crystal & system & theory & remark & ΔE$_{rxn}$ (species adsorbed separately) [eV] \\
\hline
the reaction CF2* → CF* + F* on Ru(0001) precovered with 3.9 C per nm² & 1.02 nm² cell & RPBE//rev-vdW-DF2 & not checked against measurements; the search may have missed a lower arrangement of the layer & -0.55 \\
F-transfer step from adsorbed MoO$_2$F to the Mo(321) surface, MoO$_2$F* → MoO$_2$* + F* & - & RPBE//rev-vdW-DF2 & this method puts whole depositions too far uphill & -0.96 \\